- magnesium lead selenide (MgPb2Se3) (P-3m1, no. 164), -1.2% (0001) biaxial strain: PET-OMat-S (machine-learned potential) strain energy per atom 1.755 meV/atom, mean in-plane stress σ∥ (positive = tensile) -0.914 GPa
- thortveitite-type Sc2Ge2O7 (C2/m), +1.5% biaxial strain in the (100) plane, other dimensions held: r2SCAN meta-GGA strain energy per atom 5.694 meV/atom, mean in-plane stress σ∥ (positive = tensile) 4.763 GPa
- pyrite-type SnO2 (Pa-3), +1% uniaxial strain along [111]: N12 strain energy per atom 0.902 meV/atom, σ_uniaxial (tensile > 0) 2.967 GPa
- lithium tetraiodoaluminate (I-4, no. 82), -1% (100) biaxial strain: TM (remark: doubtful: the cell may not be fully relaxed) strain energy per atom 1.240 meV/atom, mean in-plane stress σ∥ (positive = tensile) -0.072 GPa
- PbSnSeTe (Amm2, no. 38), +1% (010) biaxial strain: DFT-LDA strain energy per atom 1.118 meV/atom, mean in-plane stress σ∥ (positive = tensile) 0.642 GPa
- zinc-blende gallium arsenide (F-43m, no. 216), under uniaxial strain of +3.6% in the [111] direction, other dimensions fixed: DFT-LDA strain energy per atom 12.79 meV/atom, σ_uniaxial (tensile > 0) 4.906 GPa
- ScZn2SbO6 (R3, no. 146), under uniaxial strain of +3.6% in the [0001] direction, other dimensions fixed: DFT (PBEsol) strain energy per atom 10.81 meV/atom, σ_uniaxial (tensile > 0) 8.435 GPa
- ordered In0.75Ga0.25As0.75Sb0.25 (Pm, no. 6), +1.5% strain applied along the [001] axis: PET-OMat-S (machine-learned potential) strain energy per atom 1.386 meV/atom, σ_uniaxial (tensile > 0) 1.001 GPa
- silver zinc tin sulfide (Pc, no. 7), biaxially strained by +1.5% in the (001) plane, cell otherwise fixed: N12 strain energy per atom 3.456 meV/atom, mean in-plane stress σ∥ (positive = tensile) 1.899 GPa
- Cs2PoI6 (I4/m), +4.5% biaxial strain in the (001) plane, other dimensions held: DFT (PBEsol) strain energy per atom 10.95 meV/atom, mean in-plane stress σ∥ (positive = tensile) 0.733 GPa
- K2CaH3F (Immm, no. 71), biaxially strained by +1% in the (001) plane, cell otherwise fixed: r2SCAN meta-GGA strain energy per atom 0.899 meV/atom, mean in-plane stress σ∥ (positive = tensile) 0.725 GPa
- barium copper silver oxide (Ba2Cu3AgO4) (C2/m, no. 12), -1% strain applied along the [010] axis: PET-OMAD-S (machine-learned potential) strain energy per atom 0.426 meV/atom, σ_uniaxial (tensile > 0) -0.834 GPa
- SrInClBr2 (P21/m), +2.4% biaxial strain in the (001) plane, other dimensions held: MACE-MPA-0 (machine-learned potential) strain energy per atom 4.604 meV/atom, mean in-plane stress σ∥ (positive = tensile) 0.786 GPa
- beryllium zinc telluride (BeZnTe2) (P-4m2, no. 115), under uniaxial strain of +1.5% in the [001] direction, other dimensions fixed: WC strain energy per atom 1.204 meV/atom, σ_uniaxial (tensile > 0) 1.260 GPa
- InMoO4F (C2/m, no. 12), +1.5% strain applied along the [001] axis: DFT (PBEsol) strain energy per atom 0.104 meV/atom, σ_uniaxial (tensile > 0) 0.152 GPa
- ordered Si0.5Ge0.25Sn0.25 (Fmm2, no. 42), +1% strain applied along the [001] axis: optB88-vdW strain energy per atom 0.653 meV/atom, σ_uniaxial (tensile > 0) 0.812 GPa